Calculated properties

r²SCAN+rVV10 run on K4P2S6 (P21/c, monoclinic) finished: m_e* (DOS) = 3.0 mₑ, effective density of states at the conduction band edge at 300 K = 1.3e+20 per cm³, ΔE to next CB = 0.00 eV, hole effective mass m_h* = 5.7 mₑ, effective hole mass for density of states calculations = 5.9 mₑ, N_V (300 K) = 3.6e+20 per cm³